Within PBE+D3(BJ), trigonal Se (P3221) (+3% uniaxial strain along [11-20], other dimensions held) (remark: without LO-TO splitting) is found to have a highest Γ-point phonon frequency of 206 cm^-1. As measured, unstrained Se (trigonal, P3121) has a highest zone-centre phonon of 237 cm⁻¹ (A1 mode, Raman scattering). InAlGaSb3 (Cm, No. 8) was studied in PET-MAD-S 1.6 (machine-learned potential) (remark: without LO-TO splitting), where its highest Γ-point phonon frequency equals 314 cm^-1. Within optB86b-vdW, InGaS2 (P-6m2, No. 187) (remark: without LO-TO splitting) is found to have a highest Γ-point phonon frequency of 330 cm^-1. NaAgCl2 (R-3m, No. 166) was studied in PBE (remark: without LO-TO splitting), where its highest Γ-point phonon frequency equals 175 cm^-1. Within LDA, Al2NP (P3m1) (+0.5% biaxial strain in the (0001) plane) (remark: without LO-TO splitting) is found to have a highest Γ-point phonon frequency of 650 cm^-1. Within PBE, TaPbS2 (P6_3/mmc, No. 194) (remark: without LO-TO splitting) is found to have a highest Γ-point phonon frequency of 376 cm^-1. Within rigid-ion Morse (force field), cuprite (Cu2O) (+2.4% biaxial strain in the (111) plane, other dimensions held) (remark: without LO-TO splitting) is found to have a highest Γ-point phonon frequency of 615 cm^-1. Measurements on unstrained Cu2O (Pn-3m) find a highest zone-centre phonon of 79 meV (Γ4- (Γ15-) mode). niccolite (NiAs) (+2% biaxial strain in the (10-10) plane) was studied in PET-OMat-S (machine-learned potential) (remark: without LO-TO splitting), where its highest Γ-point phonon frequency equals 244 cm^-1.